Computed values

Crystal & Symmetry & Case & Method & Quadrupole coupling constant C$_Q$(²⁷Al) [MHz] & Local spin population from Voronoi analysis [electrons] \\
\hline
alpha-Al2O3 & R-3c & C on O's site next to Si on Al's site, charge +2, spin 1/2, about C1 symmetry, nucleus: Al with 5 O at 1.84 to 1.98 Å and 1 C at 2.09 Å, 2.09 Å from the atom with the most spin & r2SCAN on HSE06 geometries & -3.45 & 0.025 \\
wurtzite AlN & P63mc & S on N's site next to a vacancy of N, charge -1, spin 1/2, about C1 symmetry, nucleus: Al with 4 N at 1.86 to 1.90 Å, 6.07 Å from the atom with the most spin & r2SCAN on HSE06 geometries & -4.13 & 0.009 \\